Simulation summary

Task: estimate the r²SCAN result for hexagonal SrGaAl (P-6m2).
Answer: bulk modulus 46 GPa

Q: What does r2SCAN+rVV10 give for orthorhombic In5Se5Br (Pmn21)?
A: The bulk modulus is 36 GPa.

Task: estimate the r²SCAN result for rhombohedral Mn3Fe3Si2 (R3m).
Answer: bulk modulus 138 GPa

Q: What does r²SCAN give for hexagonal LaFeAl9 (P63/mmc)?
A: The bulk modulus is 90 GPa.

Task: estimate the r2SCAN+rVV10 result for orthorhombic La3SnSb (Cmmm).
Answer: bulk modulus 54 GPa

Q: What does r²SCAN give for monoclinic Sc2RhSi2 (C2/m)?
A: The bulk modulus is 130 GPa.

Q: What does r²SCAN give for Fe2Ni9Ir (P4/mmm)?
A: The bulk modulus is 221 GPa.

Q: What does r2SCAN+U give for triclinic V5O9 (P1)?
A: The bulk modulus is 202 GPa.

Q: What does r²SCAN give for BaY2Si2S8 (Cc)?
A: The bulk modulus is 44 GPa.

Q: What does r²SCAN give for orthorhombic La2CoPt (Amm2)?
A: The bulk modulus is 63 GPa.

Task: estimate the r²SCAN result for orthorhombic HfZr2RhAu2Al3 (Amm2).
Answer: bulk modulus 153 GPa

Q: What does r²SCAN give for monoclinic V4CrAl (C2/m)?
A: The bulk modulus is 119 GPa.

Q: What does r2SCAN+U give for triclinic Cr7(PO4)6 (P-1)?
A: The bulk modulus is 142 GPa.

Q: What does r²SCAN give for ZrNiIrIn (F-43m)?
A: The bulk modulus is 179 GPa.

Q: What does r²SCAN give for rhombohedral La2NiRu3 (R-3m)?
A: The bulk modulus is 141 GPa.

Q: What does r²SCAN give for tetragonal VCuZnAl (P4mm)?
A: The bulk modulus is 126 GPa.